diamond-cubic germanium in No. 227 by r²SCAN => dE_g/dP 135 meV/GPa, calculated ∂E_g/∂(ln V) -9.72 eV, calculated V(∂E_g^dir/∂V) -9.72 eV, bulk modulus of elasticity 71.8 GPa [measured: pressure slope of the gap = 50 meV/GPa (indirect), bulk modulus = 77.2 GPa (isothermal)]
Tl₂PbZrS₄ in No. 15 by r²SCAN+rVV10 => dE_g/dP -52.4 meV/GPa, calculated ∂E_g/∂(ln V) 2.54 eV, calculated V(∂E_g^dir/∂V) 2.84 eV, bulk modulus of elasticity 48.5 GPa
SrCaMgSi₂O₇ in No. 4 by r²SCAN => dE_g/dP 44.5 meV/GPa, calculated ∂E_g/∂(ln V) -4.13 eV, calculated V(∂E_g^dir/∂V) -4.02 eV, bulk modulus of elasticity 92.8 GPa
GaRhS₃ in No. 62 by r²SCAN => dE_g/dP -46.2 meV/GPa, calculated ∂E_g/∂(ln V) 1.99 eV, calculated V(∂E_g^dir/∂V) 0.80 eV, bulk modulus of elasticity 43.1 GPa
AgCuP2S6 in C2/c by r²SCAN => dE_g/dP -0.7 meV/GPa, calculated ∂E_g/∂(ln V) 0.02 eV, calculated V(∂E_g^dir/∂V) 0.28 eV, bulk modulus of elasticity 32.4 GPa
Ba3Co2RuO9 in Cm by r²SCAN+U => dE_g/dP -29.5 meV/GPa, calculated ∂E_g/∂(ln V) 3.36 eV, calculated V(∂E_g^dir/∂V) 2.91 eV, slope of ln(magnetic moment) vs. ln(volume) 0.87, bulk modulus of elasticity 114 GPa
Na₂Mn₂(C₂O₄)(SO₃)₂·2H₂O in No. 15 by r²SCAN+U+rVV10 => dE_g/dP -84.3 meV/GPa, calculated ∂E_g/∂(ln V) 4.53 eV, calculated V(∂E_g^dir/∂V) 4.54 eV, slope of ln(magnetic moment) vs. ln(volume) 0.02, bulk modulus of elasticity 53.7 GPa
AgCo₂F₁₂ in No. 2 by r²SCAN+U+rVV10 => dE_g/dP 6.1 meV/GPa, calculated ∂E_g/∂(ln V) -0.17 eV, calculated V(∂E_g^dir/∂V) -0.68 eV, slope of ln(magnetic moment) vs. ln(volume) -0.04, bulk modulus of elasticity 28.5 GPa